Compound; Case; Theory; Remark; Segregation energy from a substitutional site in bulk Mo (negative if bound) (most stable site) [eV]
Pt at the Σ9 (114)[1-10] symmetric tilt grain boundary in bcc Mo; one solute atom per 0.84 nm²; r2SCAN meta-GGA; this method missed its lab check; -1.40